[r²SCAN] Be2Sn2P3As [C2], +1.2% biaxial strain in the (001) plane: strain energy E_s = 2.841 meV atom⁻¹, mean in-plane stress σ_∥ (positive = tensile) = 1.821 GPa
[MACE-MPA-0 (machine-learned potential)] η-AuSn4 [Ccce], +3% uniaxial strain along [100]: strain energy E_s = 2.580 meV atom⁻¹, σ (uniaxial, tension positive) = 1.040 GPa